Calculated properties

Nb3B2(100) on a BaAu2O4(101) substrate was studied in r2SCAN+rVV10, where its shortest interfacial contact distance equals 1.41 angstrom and its dipole-induced potential shift at the interface equals -0.54 eV. CuInO2(01-12) covered by BaNiF6(11-20) was studied in r2SCAN+rVV10 with HSE06 band edges, where its valence band offset Ev(BaNiF6) − Ev(CuInO2) equals -2.61 eV and its conduction band offset Ec(BaNiF6) − Ec(CuInO2) equals -0.31 eV. Within r2SCAN+rVV10, Lu2WO6(001) on a cubic SrZrO3(110) substrate is found to have a work of separation W_sep of 2.15 J/m^2, a shortest interfacial contact distance of 1.87 angstrom and a dipole-induced potential shift at the interface of 0.30 eV. YCu5 on SiGe(110) was studied in r2SCAN with HSE06 band edges (remark: this method failed its lab check), where its ΦBn equals 0.49 eV and its ΦBp equals 0.54 eV. Within r2SCAN+rVV10, a film of Mo(110) on rock salt-structured ScN(001) is found to have a vertical distance across the interface of 2.23 angstrom. monoclinic HfZrO4(102) on an Au(111) substrate was studied in r2SCAN+rVV10 (remark: this method missed its lab check), where its bulk static dielectric constant of the film material along the film normal equals 21.1 and its high-frequency relative permittivity ε∞ of the film's bulk crystal along the interface normal equals 4.88. Within r2SCAN with HSE06 band edges, the Pt2Si/GaP(110) metal-semiconductor junction (remark: this method failed a lab check: a barrier's change between two contacts on one III–V crystal; this method failed a lab check: a barrier's change between two nitrides or other such compounds on Si or Ge) is found to have a ΦBn of 1.33 eV and a ΦBp of 0.90 eV. Within r2SCAN+rVV10 with HSE06 band edges, a Zr(10-10) contact on 4H SiC(11-20) (remark: this method failed a lab check: a barrier's change between two metals on one substrate) is found to have a ΦBn of 1.55 eV and a ΦBp of 1.59 eV. ScAl3(100) on a CrN(100) substrate was studied in r2SCAN+rVV10 (remark: this method failed a lab check: work of separation), where its work of separation W_sep equals 3.08 J/m^2. Within r2SCAN+rVV10 with HSE06 band edges, ferroelectric orthorhombic HfO2(110) covered by PbS(110) is found to have a valence band offset Ev(PbS) − Ev(HfO2) of 2.90 eV. monolayer WSSe (S side down) on PtTe was studied in r2SCAN+rVV10 with HSE06 band edges (remark: this method failed a lab check: a barrier's change between two contacts, against spectra), where its ΦBn equals 0.819 eV and its ΦBp equals 1.111 eV. Within r2SCAN+rVV10 with HSE06 band edges, La2Zr2O7(110) covered by BaSrTi2O6(100) [perovskite (110)] is found to have a valence band offset Ev(BaSrTi2O6) − Ev(La2Zr2O7) of 0.34 eV and a conduction band offset Ec(BaSrTi2O6) − Ec(La2Zr2O7) of -1.90 eV. Within r2SCAN+rVV10, ThOTe(001) on a BaTe3(001) substrate is found to have a work of separation W_sep of 0.22 J/m^2, a shortest interfacial contact distance of 3.78 angstrom and a dipole-induced potential shift at the interface of 0.16 eV. Se(10-10) on a CaSnF6(01-12) substrate was studied in r2SCAN+rVV10, where its work of separation W_sep equals 0.25 J/m^2, its shortest interfacial contact distance equals 2.74 angstrom and its dipole-induced potential shift at the interface equals -0.35 eV. Within HSE06 with spin–orbit coupling, a GaAsP (P fraction 0.8125)/AlGaP (Al fraction 0.25) heterostructure, strained to GaP (110) is found to have a conduction band offset Ec(Al0.25Ga0.75P) − Ec(GaAs0.1875P0.8125) of -0.118 eV, a valence band offset Ev(GaAs0.1875P0.8125) − Ev(Al0.25Ga0.75P) of 0.315 eV, a calculated Eg(GaAs0.1875P0.8125) of 2.025 eV and a calculated Eg(Al0.25Ga0.75P) of 2.222 eV. ScPd on F-terminated diamond(111) was studied in r2SCAN with HSE06 band edges (remark: this method failed its lab check), where its ΦBn equals 0.80 eV and its ΦBp equals 4.50 eV.